{"formula": "amorphous SiO2 slab bearing 4.1 OH per square nanometer of surface", "case": "band of the Si-O stretch of O bonded to Hf and Si (mixed with the symmetric Hf-O stretch of O bonded to Hf and Si; motion of the slab's own bonds; the higher in wavenumber of 2 such; one mode per cell) at the reacting site after the step (O)2HfCl2* + H2O → (O)2HfCl(OH)* + HCl (earlier: HfCl4 binds at O-H and loses Cl as HCl, then the grafted group loses Cl as HCl to another O-H), cell covering 1.5 square nanometres", "xc": "rev-vdW-DF2", "remark": "not checked against measurements; one small patch, and a learned potential made the glass; the product may have lower forms", "IR intensity per cell with the field normal to the surface [km/mol]": 310}